CdHg2Se2Te3Zn2 in Cm; HSE06; computed E_g 0.9 eV
Sc7Y3 (110) in C2/m, d_slab = 9.0 Å; PBEsol; computed E_g 0.0 eV
GaMgRu (100) in Amm2, d_slab = 10.5 Å; HSE06; computed E_g 0.0 eV
ordered GaSe0.5S0.5 in Pmn2_1, ultrathin sheet, 1L nanosheet; sX-LDA; computed E_g 2.6 eV
AuMgPtSc (110) in F-43m, d_slab = 9.2 Å; HSE06; computed E_g 0.0 eV
N4Nb3V (11-20) in P3m1, d_slab = 4.7 Å; r2SCAN+SOC (remark: doubtful: the gap is so narrow that the bands may be crossed or inverted); computed E_g 0.0 eV
orthorhombic gadolinium nickelate (100), d_slab = 10.9 Å; PBEsol; computed E_g 0.0 eV
Ca3YZr2N6 in C2/m; PBEsol; computed E_g 0.0 eV
PdSe4Sn in C2/m, ultrathin sheet, 1L nanosheet; r²SCAN; computed E_g 0.7 eV
Ba2F6Pb in Immm; HISS; computed E_g 6.9 eV
θ-Al2Cu (101) in I4/mcm, d_slab = 7.5 Å; PBEsol; computed E_g 0.0 eV [observed: bulk Al2Cu (Al2Cu type, I4/mcm): band gap = 0 eV (a metal, no gap)]
NiPt2Y3 (001) in P2_1/m, d_slab = 10.5 Å; HSE06; computed E_g 0.0 eV
Ba2H6Os in Fm-3m; PBEsol; computed E_g 1.9 eV
Cl2FRb in P4/mmm; r²SCAN; computed E_g 2.8 eV
AgPd3Te (010) in P2_1/m, d_slab = 9.4 Å; HISS; computed E_g 0.0 eV
tungsten digermanide (101) in I4/mmm, d_slab = 6.1 Å; r²SCAN; computed E_g 0.0 eV
Ir3Zn in Imm2; LDA; computed E_g 0.0 eV
GeTi3 (001) in Cmcm, d_slab = 9.1 Å; LDA; computed E_g 0.0 eV
HfNi2As2 in P-3m1, (11-20) surface, 7.9 Å film; LDA; computed E_g 0.0 eV
Ir4Co, (0001) film, about 11 Å thick ({111} on the underlying cubic axes); LDA+SOC; computed E_g 0.0 eV
In2Pd, film with its surfaces parallel to the (111) planes, approximately 7 Å thick, with Cd on the outermost In sites; HSE06; computed E_g 0.0 eV
Ba2GaPdRh (100) in P4/nmm, d_slab = 8.9 Å; HSE12; computed E_g 0.0 eV
AgSe2Tm in P2_12_12_1; MS-PBEl; computed E_g 0.0 eV
Fe2Ni4Pt (010) in Cm, d_slab = 5.1 Å; PBEsol; computed E_g 0.0 eV
Cs2PoAt6 in Fm-3m, (111) surface, 20.7 Å film; PBEsol (remark: doubtful: the cell isn't fully relaxed); computed E_g 0.7 eV
LuNbO4 in C2/m, (001) surface, 13.5 Å film; N12; computed E_g 3.2 eV
In2HfCl2Br4 in C2/m, (001) surface, 11.9 Å film; optB88-vdW; computed E_g 2.9 eV
AgAl4Au3La2 in P-4m2; r²SCAN; computed E_g 0.0 eV
MgCo4Ga3 in R-3m, (11-20) surface, 8.1 Å film; r²SCAN; computed E_g 0.0 eV
ordered Mg0.25Cd0.75Te (010) in Cm, d_slab = 4.6 Å; PBEsol; computed E_g 2.4 eV
CsPSSe2 (110) in Immm, d_slab = 22.7 Å; PBEsol; computed E_g 1.2 eV
Ga2Hf6Pd (10-10) in P-62m, d_slab = 13.5 Å; HSE06; computed E_g 0.0 eV